Simulation summary

| crystal | symmetry | method | total magnetic moment per atom [μB/atom] |
|---|---|---|---|
| SbTa2 | No. 129 | r2SCAN+rVV10 | 0.00 |